formula & system & theory & remark & lower limit of log10 of the uptake-rate ratio Cu(111)/Al₂O₃ at 250 °C & lower limit of log10 of the uptake-rate ratio Cu(111)/Al₂O₃ at 350 °C & upper end of the range of log10(rate on Cu(111) / rate on Al₂O₃) for uptake at 250 °C & upper end of the range of log10(rate on Cu(111) / rate on Al₂O₃) for uptake at 350 °C \\
\hline
Cu(111) (clean) vs. a-Al₂O₃ (7.2 OH nm⁻²) & initial uptake of HfCl4 after the inhibitor 3-hexyne (100 Pa; a full layer wherever it stays), precursor at 10 Pa & transition-state theory on r2SCAN+rVV10 (no better than guessing on published processes) & this method missed its lab check on sticking probabilities; first steps on ideal surfaces, not a film's selectivity; one patch of a glass that a learned potential made; the limits are for a further step that takes 1 s or no time; the slab has a lower form; this approach missed its lab check on selectivity; uptake on Al2O3 may be too high; uptake on Cu(111) is rough & -10.5 & -11.3 & -0.1 & -0.3 \\